1. C<sub>3</sub>H<sub>5</sub>N<sub>9</sub> (space group P-1, no. 2), under an applied pressure of 1.5 GPa: r2SCAN+D3(BJ)-ATM (remark: doubtful) orientationally averaged effective hole mass (harmonic average) 4.786 m₀
2. In<sub>2</sub>Te<sub>2</sub>S<sub>3</sub> (space group C2/m, no. 12): r2SCAN+rVV10 orientationally averaged effective hole mass (harmonic average) 0.246 m₀
3. Cu<sub>6</sub>TaVTe<sub>8</sub> (space group P-4m2, no. 115): r²SCAN orientationally averaged effective hole mass (harmonic average) 0.429 m₀
4. Na2TlPO4 (space group I-42m): MS1 (remark: doubtful) orientationally averaged effective hole mass (harmonic average) 0.888 m₀
5. Sr<sub>2</sub>GeS<sub>3</sub> (space group C2/c, no. 15), in the Sr<sub>2</sub>SnS<sub>3</sub> lattice: GLLB-SC orientationally averaged effective hole mass (harmonic average) 1.443 m₀
6. NaAs<sub>3</sub>O<sub>4</sub>I<sub>2</sub> (space group Amm2, no. 38), under an applied pressure of 2 GPa: TASK orientationally averaged effective hole mass (harmonic average) 0.535 m₀
7. LaSO (space group Cmce, no. 64), -3.6% (010) biaxial strain: GGA-PBEsol (remark: doubtful) orientationally averaged effective hole mass (harmonic average) 1.052 m₀
8. C8O4S2 (space group Pca21): rVV10 orientationally averaged effective hole mass (harmonic average) 2.340 m₀
9. Rb<sub>2</sub>InGaAs<sub>2</sub>O (space group Cm, no. 8), under an applied pressure of 3 GPa: GLLB-SC (remark: doubtful) orientationally averaged effective hole mass (harmonic average) 0.464 m₀
10. BaSrScNbO<sub>6</sub> (space group R3, no. 146): HSE (remark: doubtful) orientationally averaged effective hole mass (harmonic average) 2.270 m₀
11. ordered Mg<sub>0.5</sub>Hg<sub>0.5</sub>S<sub>0.25</sub>Se<sub>0.75</sub> (space group P3m1, no. 156): r²SCAN orientationally averaged effective hole mass (harmonic average) 0.280 m₀, arithmetic mean of the Voigt and Reuss shear moduli 15.43 GPa, Hill Young's modulus E<sub>H</sub> 42.10 GPa, elastic constant C<sub>11</sub> 73.99 GPa, elastic constant C<sub>12</sub> 44.38 GPa
12. C<sub>6</sub>H<sub>6</sub>F<sub>8</sub>O<sub>6</sub> (space group C2/c, no. 15), under an applied pressure of 2 GPa: DFT-LDA orientationally averaged effective hole mass (harmonic average) 2.000 m₀
13. HfZr<sub>2</sub>S<sub>3</sub>Se<sub>3</sub> (space group R3, no. 146), uniaxial strain ∥ [11-20]: -1.5%, transverse dimensions constant: rev-vdW-DF2 orientationally averaged effective hole mass (harmonic average) 0.277 m₀, elastic strain energy 2.221 meV/atom, uniaxial stress (tension positive) -1.916 GPa
14. CO2 (space group P21/c): GGA-PBEsol orientationally averaged effective hole mass (harmonic average) 1.735 m₀
15. C<sub>10</sub>H<sub>18</sub>Br<sub>2</sub>N<sub>4</sub>S<sub>2</sub>Sn (space group P-1, no. 2), +2.4% [010] uniaxial strain: optB88-vdW (remark: doubtful: the cells may differ in a second way, such as a distortion that only some of them made, so their differences needn't come from the stated change) orientationally averaged effective hole mass (harmonic average) 4.304 m₀
16. corundum-type indium(III) oxide, under +2.25% shear between [1-100] and [11-20]: BLYP (remark: doubtful) orientationally averaged effective hole mass (harmonic average) 1.636 m₀
17. YZrSbO<sub>6</sub> (space group P-31m, no. 162): GGA-PBEsol (remark: doubtful) orientationally averaged effective hole mass (harmonic average) 2.299 m₀
18. C14H10 (space group P21), at 1 GPa: rVV10 orientationally averaged effective hole mass (harmonic average) 1.818 m₀
19. ordered ZnS<sub>0.5</sub>Se<sub>0.25</sub>Te<sub>0.25</sub> (space group Pm, no. 6), -0.8% (001) biaxial strain: DFT-LDA orientationally averaged effective hole mass (harmonic average) 0.268 m₀
20. B7NP6 (space group I-4m2), -1.5% biaxial strain in the (001) plane: mBJ orientationally averaged effective hole mass (harmonic average) 0.353 m₀
21. β-SnS (space group Cmcm), +2% biaxial strain in the (010) plane: mBJ orientationally averaged effective hole mass (harmonic average) 0.186 m₀ [observed: unstrained SnS (orthorhombic, Pnma): hole mass = 0.95 m_e (density-of-states)]
22. As<sub>4</sub>Se<sub>2</sub>S<sub>3</sub> (space group C2/c, no. 15), uniaxial strain ∥ [100]: -3.6%, transverse dimensions constant: r2SCAN+D3(BJ) orientationally averaged effective hole mass (harmonic average) 0.373 m₀, median energy of optical excitations 3.907 eV, elastic strain energy 7.925 meV/atom, uniaxial stress (tension positive) -2.867 GPa
23. SnPtSSe<sub>3</sub> (space group Pm, no. 6): LAK orientationally averaged effective hole mass (harmonic average) 0.508 m₀
24. Ag3TlZrS4 (space group P-43m), on the lattice of Ag3TlTiS4: GGA-PBEsol orientationally averaged effective hole mass (harmonic average) 0.712 m₀, elastic constant C<sub>11</sub> 84.98 GPa, elastic constant C<sub>12</sub> 40.99 GPa, elastic constant C<sub>44</sub> -3.54 GPa
25. M'-type lutetium tantalate, +0.75% (010) biaxial strain: SCAN orientationally averaged effective hole mass (harmonic average) 1.648 m₀
26. Li<sub>2</sub>MnSnSe<sub>4</sub> (space group I-4, no. 82), -1.5% (110) biaxial strain: GGA-PBEsol (remark: doubtful) orientationally averaged effective hole mass (harmonic average) 1.145 m₀
27. LiAgIn2Se4 (space group I-4), +2% biaxial strain in the (100) plane: GLLB-SC orientationally averaged effective hole mass (harmonic average) 0.401 m₀
28. Mg<sub>2</sub>ScVO<sub>6</sub> (space group R3, no. 146): r²SCAN (remark: doubtful) orientationally averaged effective hole mass (harmonic average) 3.312 m₀
29. zinc telluride (space group P6<sub>4</sub>22, no. 181), -2.4% (11-20) biaxial strain: GGA-PBEsol orientationally averaged effective hole mass (harmonic average) 0.091 m₀, elastic strain energy 9.967 meV/atom, average of the two in-plane principal stresses (tension taken as positive) -2.598 GPa [observed: unstrained ZnTe (zincblende, F-43m): hole mass = 0.65 m_e]
30. RbTlSc<sub>2</sub>Te<sub>4</sub> (space group P-6m2, no. 187): GAM orientationally averaged effective hole mass (harmonic average) 0.445 m₀, arithmetic mean of the Voigt and Reuss shear moduli 14.80 GPa, Hill Young's modulus E<sub>H</sub> 37.55 GPa, elastic constant C<sub>11</sub> 47.31 GPa, elastic constant C<sub>12</sub> 17.14 GPa
31. C<sub>9</sub>H<sub>14</sub>Cl<sub>6</sub>N<sub>2</sub>O<sub>4</sub> (space group P2<sub>1</sub>, no. 4): DFT-LDA (remark: doubtful) orientationally averaged effective hole mass (harmonic average) 7.346 m₀
32. LaIrH6 (space group R-3m): DFT-LDA orientationally averaged effective hole mass (harmonic average) 0.425 m₀